1. NiIr₃Si₂ (Ibam): r2SCAN-L DOS within ~0.4 eV of E_F 0.631 states/eV per atom
2. C₁₈H₁₂CuS₁₂ (P1̄), +1.5% biaxial strain in the (010) plane: r2SCAN+rVV10 DOS within ~0.4 eV of E_F 0.134 states/eV per atom, E_strain 0.617 meV per atom, average in-plane normal stress (+ tensile, − compressive) 0.536 GPa
3. PbV₆Ta₄Si (P3̄m1), on the lattice of Ta4V6GeSi: r²SCAN DOS within ~0.4 eV of E_F 0.962 states/eV per atom
4. Co₈W₃Ti (P4̄m2): HSE DOS within ~0.4 eV of E_F 0.494 states/eV per atom, DOS spin polarization near E_F -9.50 %, largest local magnetic moment (spin contribution) 2.253 μ_B
5. Fe2ZnAl (I4/mmm), no spin: WC DOS within ~0.4 eV of E_F 1.540 states/eV per atom
6. Pb₂AgAs₃ (Cc): r²SCAN DOS within ~0.4 eV of E_F 0.216 states/eV per atom
7. VSb₃S₈ (R3̄m): r2SCAN+D3(BJ) DOS within ~0.4 eV of E_F 0.259 states/eV per atom, DOS spin polarization near E_F 3.68 %, largest local magnetic moment (spin contribution) 1.807 μ_B
8. Al₉Ag₂Cu₄ (C2): WC DOS within ~0.4 eV of E_F 0.313 states/eV per atom
9. TaMo₂WO₈ (P2/m), +2.25% shear strain between [100] and [001]: OFR2 DOS within ~0.4 eV of E_F 0.431 states/eV per atom
10. vanadium hemicarbide (V₂C) (Pnma): r²SCAN DOS within ~0.4 eV of E_F 0.476 states/eV per atom
11. NbZrCAs (P3̄m1): r²SCAN DOS within ~0.4 eV of E_F 0.346 states/eV per atom
12. Ti₈AsP₃Sb₄ (I4/mmm): SCAN+rVV10 DOS within ~0.4 eV of E_F 0.620 states/eV per atom
13. PuO (R3̄m), +0.8% uniaxial strain along [1-100]: PBEsol+SOC (remark: doubtful) DOS within ~0.4 eV of E_F 1.603 states/eV per atom
14. Bi₂Cu₂O₇ (C2/m): r²SCAN DOS within ~0.4 eV of E_F 0.380 states/eV per atom
15. MgHfPtZn (P4/nmm): r²SCAN DOS within ~0.4 eV of E_F 0.380 states/eV per atom
16. Cr₂MnGeS₆ (R3), R3 order with 75% unlike pairs: GGA-PBEsol DOS within ~0.4 eV of E_F 0.446 states/eV per atom, DOS spin polarization near E_F -58.54 %, largest local magnetic moment (spin contribution) 2.572 μ_B, E − E(R3 order, 100% unlike pairs) 2.504 meV per atom
17. AlFeSrSe₄ (P4/nbm): WC DOS within ~0.4 eV of E_F 0.420 states/eV per atom, DOS spin polarization near E_F -8.10 %, largest local magnetic moment (spin contribution) 3.307 μ_B
18. Sn₂AgSb (P2/m), P2/m order with 67% unlike pairs: r²SCAN (remark: doubtful) DOS within ~0.4 eV of E_F 0.516 states/eV per atom, energy difference ΔE with respect to the R3̄m ordered configuration 67.78 meV per atom
19. Cu₃AsTe₄ (Pmn2₁): MS-PBEl DOS within ~0.4 eV of E_F 0.412 states/eV per atom
20. Sc2In2Al3As7 (Cm): r²SCAN DOS within ~0.4 eV of E_F 0.285 states/eV per atom
21. AlIn₅N₃Sb₃ (P3m1): r²SCAN DOS within ~0.4 eV of E_F 0.295 states/eV per atom
22. Sn₂InAuNi₈ (P3m1): TM DOS within ~0.4 eV of E_F 0.859 states/eV per atom
23. MnCo₃Fe₄B₄ (Amm2): rSCAN DOS within ~0.4 eV of E_F 0.561 states/eV per atom, DOS spin polarization near E_F -49.24 %, largest local magnetic moment (spin contribution) 3.044 μ_B
24. SnSeTe (P-3m1): r2SCAN+D3(BJ) DOS within ~0.4 eV of E_F 0.434 states/eV per atom
25. Ti₂Mo₂S₃Te₅ (P3m1): HSE12s+SOC DOS within ~0.4 eV of E_F 0.211 states/eV per atom
26. Ta₂Nb₄As₃Bi₃ (Cm): SOGGA DOS within ~0.4 eV of E_F 0.433 states/eV per atom
27. AlGa₅Co₆ (Cmmm): GGA-PBEsol DOS within ~0.4 eV of E_F 0.600 states/eV per atom, shear modulus (VRH average) 84.04 GPa, E_VRH 221.2 GPa, ν_VRH 0.316, longitudinal sound speed in the polycrystalline material 5.945 km s⁻¹, S-wave velocity of the polycrystalline material 3.083 km s⁻¹
28. MgSiB₄ (Pmmm): HSE DOS within ~0.4 eV of E_F 0.127 states/eV per atom
29. C₁₂H₈N₂Te₄ (P1̄), +2% biaxial strain in the (001) plane: rVV10 DOS within ~0.4 eV of E_F 0.108 states/eV per atom, E_strain 0.838 meV per atom, average in-plane normal stress (+ tensile, − compressive) 0.453 GPa
30. Sn₈IrPdLa₄ (Cm): GGA-PBEsol DOS within ~0.4 eV of E_F 0.496 states/eV per atom
31. HfScIr2 (P42/mmc), +2.4% uniaxial strain along [100]: r²SCAN (remark: doubtful: the cells may differ in a second way, such as a distortion that only some of them made, so their differences needn't come from the stated change) DOS within ~0.4 eV of E_F 0.527 states/eV per atom
32. TiMnAgS₄ (Imma): r²SCAN DOS within ~0.4 eV of E_F 0.246 states/eV per atom, largest local magnetic moment (spin contribution) 3.807 μ_B